Formula & Space group & Case & Functional & Result & experiment \\
\hline
LiRhSi$_{2}$ & P4/nmm, no. 129 & - & r2SCAN & density 4.755 g/cm³; mean distance to the nearest neighbour 2.441 Å; lattice constant a 3.551 Å; lattice constant c 9.197 Å; mean distance from the Li site to its 13 nearest neighbours 2.893 Å & - \\
AuZnGa$_{2}$ & Cmcm, no. 63 & - & r2SCAN & density 9.597 g/cm³; mean distance to the nearest neighbour 2.537 Å; lattice constant a 3.925 Å; lattice constant b 8.928 Å; lattice constant c 7.936 Å; mean distance from the Au site to its 9 nearest neighbours 2.671 Å & - \\
MnRuRhGe & F$\bar{4}$3m, no. 216 & -2% biaxial strain in the (001) plane & PBEsol & density 10.56 g/cm³; mean distance to the nearest neighbour 2.569 Å; shortest distance from Ru to its first shell of neighbours 2.569 Å; longest distance from Ru to its first shell of neighbours 2.569 Å; strain normal to the (001) plane 2.470 % & - \\
Sc$_{3}$YSe$_{3}$S$_{3}$ & R3, no. 146 & - & HSE06 & density 3.914 g/cm³; mean distance to the nearest neighbour 2.626 Å; lattice constant a 6.716 Å; lattice constant c 18.14 Å; mean distance from the Y site to its 6 nearest neighbours 2.797 Å & - \\
Ba$_{2}$SrI$_{6}$ & P$\bar{6}$2m, no. 189 & - & r2SCAN & density 5.060 g/cm³; mean distance to the nearest neighbour 3.544 Å; lattice constant a 9.199 Å; lattice constant c 5.033 Å; mean distance from the I site to its first shell of neighbours 3.902 Å & - \\
GaB2NSb2 & P3m1 & - & r2SCAN & density 5.949 g/cm³; mean distance to the nearest neighbour 1.989 Å; lattice constant a 3.573 Å; lattice constant c 8.809 Å; mean distance from the Sb site to its first shell of neighbours 2.241 Å & - \\
K$_{2}$TaCl$_{6}$ & Fm$\bar{3}$m, no. 225 & +0.5% biaxial strain in the (110) plane & r2SCAN & density 3.238 g/cm³; mean distance to the nearest neighbour 2.642 Å; shortest distance from K to its first shell of neighbours 3.478 Å; longest distance from K to its first shell of neighbours 3.508 Å; strain normal to the (110) plane -0.343 % & unstrained K2TaCl6 (phase not stated): density = 3.017 g/cm³ \\
ErAgIn & P-62m & - & PBEsol & density 9.345 g/cm³; mean distance to the nearest neighbour 2.937 Å & - \\
La3Fe2Sn7 & Cmmm & - & PBEsol & density 7.778 g/cm³; mean distance to the nearest neighbour 2.768 Å; lattice constant a 4.611 Å; lattice constant b 27.26 Å; lattice constant c 4.617 Å; mean distance from the Fe site to its 5 nearest neighbours 2.496 Å & - \\
GaAl$_{2}$As$_{3}$ & P3m1, no. 156 & - & r2SCAN & density 4.223 g/cm³; mean distance to the nearest neighbour 2.454 Å; lattice constant a 4.001 Å; lattice constant c 19.77 Å; mean distance from the As site to its 4 nearest neighbours 2.457 Å & - \\
MoSn$_{4}$S$_{10}$ & P$\bar{3}$m1, no. 164 & - & rev-vdW-DF2 & density 4.511 g/cm³; mean distance to the nearest neighbour 2.556 Å; lattice constant a 3.606 Å; lattice constant c 29.15 Å; mean distance from the Mo site to its 6 nearest neighbours 2.492 Å & - \\
V$_{3}$Te$_{4}$Se$_{2}$ & P3m1, no. 156 & - & rVV10 & density 5.986 g/cm³; mean distance to the nearest neighbour 2.675 Å; lattice constant a 3.565 Å; lattice constant c 20.70 Å; mean distance from the Te site to its 3 nearest neighbours 2.721 Å & - \\
SnTe & F-43m & - & r2SCAN & density 4.440 g/cm³; mean distance to the nearest neighbour 3.104 Å; lattice constant a 7.169 Å; shortest distance from Sn to another atom 3.104 Å & SnTe (cubic, Fm-3m): density = 6.445 g/cm³ (298 K) \\
cubic TiS$_{2}$ & Fd$\bar{3}$m, no. 227 & -2% biaxial strain in the (110) plane & r2SCAN & density 3.243 g/cm³; mean distance to the nearest neighbour 2.411 Å; shortest distance from Ti to its first shell of neighbours 2.408 Å; longest distance from Ti to its first shell of neighbours 2.428 Å; strain normal to the (110) plane 1.216 % & unstrained TiS2 (P-3m1): density = 3.21 g/cm³ (polycrystal) \\
Ba2SnBi2 & Cmc21 & - & r2SCAN & density 6.644 g/cm³; mean distance to the nearest neighbour 3.211 Å; lattice constant a 4.737 Å; lattice constant b 22.71 Å; lattice constant c 7.541 Å; mean distance from the Sn site to its 4 nearest neighbours 3.166 Å & - \\
ordered Sr$_{0.5}$Ca$_{1.5}$CoAgN & Fmmm, no. 69 & - & r2SCAN & density 5.055 g/cm³; mean distance to the nearest neighbour 2.356 Å; lattice constant a 7.031 Å; lattice constant b 10.23 Å; lattice constant c 10.40 Å; mean distance from the Co site to its 2 nearest neighbours 1.759 Å & - \\